Simulation summary

With r2SCAN+rVV10, we obtain for La3Ac2Ni6Si6 [I4/mmm] a formation energy per atom of -0.70 eV atom⁻¹. With r2SCAN+rVV10, we obtain for Au2ScGaO4 [P2/m] a formation energy per atom of -1.88 eV atom⁻¹. Calculations on Zn2As2S [P2221] with r2SCAN+rVV10 yield a formation energy per atom of -0.41 eV atom⁻¹. With r2SCAN meta-GGA, we obtain for Rb3MoO4(OH) [C2] a formation energy per atom of -2.00 eV atom⁻¹. Calculations on CaCuAs [P63/mmc] with r2SCAN+rVV10 yield a formation energy per atom of -0.95 eV atom⁻¹. With r2SCAN+rVV10, we obtain for Be3BN3 [P63] a formation energy per atom of -1.10 eV atom⁻¹. Calculations on MgPd2Zn [Fm-3m] with r2SCAN meta-GGA yield a formation energy per atom of -0.66 eV atom⁻¹. With r2SCAN meta-GGA, we obtain for Pd6As2P [C2/m] a formation energy per atom of -0.36 eV atom⁻¹. With r2SCAN meta-GGA, we obtain for Lu2MgSe4 [R-3m] a formation energy per atom of -1.85 eV atom⁻¹. With r2SCAN+rVV10, we obtain for LuTcO5 [I-4] a formation energy per atom of -2.19 eV atom⁻¹. In experiments on LuH2 (Fm-3m), the formation enthalpy is -208 kJ/mol. With DFT (PBE), we obtain for cubic lutetium dihydride a formation energy per atom of -0.66 eV atom⁻¹. Calculations on Cs2NaTlF6 [Fm-3m] with optB86b-vdW yield a formation energy per atom of -2.60 eV atom⁻¹.